We ran r2SCAN on MnPtBi<sub>2</sub>O<sub>8</sub> (Cmmm) and found that its theoretical VBM–CBM gap is 0.00 eV.